We ran optB88-vdW//rev-vdW-DF2 on C2H5 on Mo(110) at an initial Cp coverage of 2.3 nm⁻² (1.75 nm² surface supercell) (remark: the same calculation in rev-vdW-DF2 missed its lab check on clean surfaces) and found that its ΔEf [CH4(g)/H2(g) reference] is 0.57 eV.

We ran ωB97M-V on a saddle from the learned potential OrbMol-v2 on MoO2(C2H5)Br + Zn(C2H5)2 → MoO2(C2H5)2 + Zn(C2H5)Br (gas-phase ligand exchange) (remark: not checked against measurements; DFT didn't confirm this saddle) and found that its singlet transition-state energy without ZPE relative to the free reactants is -29.8 kJ mol⁻¹.